Calculated properties

* Cr–La pair (neutral atoms, isolated), b = 0 trajectory on the lowest electronic state found, as a function of relative translational energy: scalar-relativistic r2SCAN (remark: not checked against measurements) distance of closest approach (at 300 eV) 0.852 Å, distance of closest approach (at 1000 eV) 0.615 Å, distance of closest approach (at 3000 eV) 0.4419 Å